First-principles data

TaW₂Ti₄Cu₂ (space group C2/m) by DFT-r2SCAN -> mean distance from the Cu site to its 14 nearest neighbours 2.904 Å